Calculated properties

1. BaOsBiO6 in P312, neutral Cu interstitial, 27-atom cell: HSE06 electronic density of states near the Fermi level (within about 0.4 eV) 0.008 states/eV per atom, net spin magnetic moment per cell 4 Bohr magnetons, highest spin moment of any atom 0.868 Bohr magnetons
2. CaAuAl in Pnma: r2SCAN electronic density of states near the Fermi level (within about 0.4 eV) 0.404 states/eV per atom
3. Ta2TiO6 in P42/mnm, neutral Ti vacancy, 36-atom cell: PBEsol electronic density of states near the Fermi level (within about 0.4 eV) 0.352 states/eV per atom, degree of spin polarisation around E_F 28.37 %, net spin magnetic moment per cell 2.429 Bohr magnetons, highest spin moment of any atom 0.524 Bohr magnetons
4. NbZrN₂ in P6₃mc, No. 186, Hf replacing Zr (HfZr), with 12.5% hafnium: PBEsol (remark: doubtful: the cells may differ in a second way, such as a distortion that only some of them made, so their differences needn't come from the stated change) electronic density of states near the Fermi level (within about 0.4 eV) 0.388 states/eV per atom
5. Ba2Pd3AuSn4 in P-4m2, neutral Pd interstitial, 30-atom cell: optB88-vdW electronic density of states near the Fermi level (within about 0.4 eV) 0.508 states/eV per atom
6. SrMg2Sn4 in P-1: PBEsol electronic density of states near the Fermi level (within about 0.4 eV) 0.423 states/eV per atom
7. Ca2NbNi3As4 in C222: optB88-vdW electronic density of states near the Fermi level (within about 0.4 eV) 0.501 states/eV per atom
8. Pt₄SeS₅Te₂ in P1, No. 1: rVV10 electronic density of states near the Fermi level (within about 0.4 eV) 0.263 states/eV per atom, mixing enthalpy with respect to Cm Pt₂Se₃Te and Cm Pt₂S₃Te 3.603 meV per atom
9. Pb₂AuCa in P4/nmm, No. 129: PBEsol electronic density of states near the Fermi level (within about 0.4 eV) 0.467 states/eV per atom
10. Al₂Ir₂Fe₂MnTi in P4̄m2, No. 115, neutral Ti vacancy defect (VTi), simulation box of 32 atoms: r2SCAN (remark: doubtful) electronic density of states near the Fermi level (within about 0.4 eV) 0.531 states/eV per atom, degree of spin polarisation around E_F -31.43 %, net spin magnetic moment per cell 33.66 Bohr magnetons, highest spin moment of any atom 3.642 Bohr magnetons
11. HfSeTe in Pm, Sb substituting for Se (site 2 of 4), 1 in 8: HSE12s electronic density of states near the Fermi level (within about 0.4 eV) 0.158 states/eV per atom
12. γ-Ti3O5 in C2/c, W substituting for Ti (site 1 of 2), 4.17% W: AM05 electronic density of states near the Fermi level (within about 0.4 eV) 0.650 states/eV per atom
13. Ir₄Sr₃Ba in Pm, No. 6: BEEF-vdW electronic density of states near the Fermi level (within about 0.4 eV) 0.607 states/eV per atom, mixing enthalpy with respect to Pnma BaIr and Pnma SrIr 4.262 meV per atom
14. SnAl₃Ga₂Ba₅ in P6̄m2, No. 187, neutral Sn vacancy defect (VSn), simulation box of 44 atoms: LDA (remark: doubtful) electronic density of states near the Fermi level (within about 0.4 eV) 0.434 states/eV per atom
15. MnMo₅Nb₆ in Immm, No. 71, neutral Mn-on-Mo antisite defect (MnMo) (site 1 of 3), simulation box of 24 atoms: PBEsol electronic density of states near the Fermi level (within about 0.4 eV) 0.678 states/eV per atom
16. InAg in P6/mmm, No. 191: PBEsol electronic density of states near the Fermi level (within about 0.4 eV) 0.357 states/eV per atom
17. PdTe₅ in P2/m, No. 10, Pb replacing Pd (PbPd), substitution level 1/4: PBEsol electronic density of states near the Fermi level (within about 0.4 eV) 0.499 states/eV per atom
18. MgYScAl in F-43m: SCAN electronic density of states near the Fermi level (within about 0.4 eV) 0.610 states/eV per atom
19. AgZrGe₂ in P4/nmm, No. 129: SOGGA electronic density of states near the Fermi level (within about 0.4 eV) 0.410 states/eV per atom
20. CaY2Cu6 in P6/mmm, neutral Cu interstitial, 27-atom cell: r2SCAN electronic density of states near the Fermi level (within about 0.4 eV) 0.558 states/eV per atom
21. SnInAuZr in Pmmm, No. 47, neutral Zr-on-Au antisite defect (ZrAu), simulation box of 32 atoms: r2SCAN electronic density of states near the Fermi level (within about 0.4 eV) 0.443 states/eV per atom
22. Al₄GaFe₁₅ in P4/mmm, No. 123, Os replacing Fe (OsFe) (site 3 of 6), with 6.67% osmium: BEEF-vdW electronic density of states near the Fermi level (within about 0.4 eV) 0.679 states/eV per atom, degree of spin polarisation around E_F -36.63 %, net spin magnetic moment per cell 33.03 Bohr magnetons, highest spin moment of any atom 2.408 Bohr magnetons
23. MoNb₂CN₂ in P3m1, No. 156, Sb replacing Nb (SbNb) (next to 3 C and 3 N), substitution level 1/8: AM05 electronic density of states near the Fermi level (within about 0.4 eV) 0.144 states/eV per atom
24. Sc6ZnAl5 in Cmmm, neutral N interstitial, 36-atom cell: r2SCAN electronic density of states near the Fermi level (within about 0.4 eV) 0.440 states/eV per atom
25. ScSrSb in P4/nmm, No. 129, neutral Sr self-interstitial (Srᵢ), simulation box of 24 atoms: optB86b-vdW electronic density of states near the Fermi level (within about 0.4 eV) 1.129 states/eV per atom
26. Ni₂Co₃O₈ in C2/m, No. 12: PBEsol electronic density of states near the Fermi level (within about 0.4 eV) 0.620 states/eV per atom, degree of spin polarisation around E_F -6.41 %, G_Hill 84.09 GPa, Young's modulus (Voigt–Reuss–Hill average) 216.9 GPa, highest spin moment of any atom 1.081 Bohr magnetons, Poisson's ratio (Voigt–Reuss–Hill average) 0.290
27. La5GeSi2 in Fmmm: r2SCAN electronic density of states near the Fermi level (within about 0.4 eV) 0.964 states/eV per atom
28. Cd₃Pd in P6₃/mmc, No. 194: SCAN electronic density of states near the Fermi level (within about 0.4 eV) 0.357 states/eV per atom
29. AgCuPd₃Sr in P6₃/mmc, No. 194: HSE06 electronic density of states near the Fermi level (within about 0.4 eV) 0.236 states/eV per atom
30. Cr₅V₃ in Cmmm, No. 65, Mn replacing vanadium (Mn(V)) (site 1 of 2), substitution level 1/12: HSE06 electronic density of states near the Fermi level (within about 0.4 eV) 0.481 states/eV per atom
31. PtNb₂Si₂ in C2/m, No. 12, neutral Si vacancy defect (VSi) (next to 7 Nb, 1 Pt and 1 Si), simulation box of 30 atoms: PBEsol electronic density of states near the Fermi level (within about 0.4 eV) 0.493 states/eV per atom
32. Sn₃Zn₆Sr₂ in P31m, No. 157: r2SCAN electronic density of states near the Fermi level (within about 0.4 eV) 0.220 states/eV per atom